Simulation summary

crystal & symmetry & method & remark & highest zone-center phonon [cm-1] \\
\hline
Sc$_4$AlN$_5$ & R-3m & PET-MAD-S 1.6 (machine-learned potential) & without LO-TO splitting & 720 \\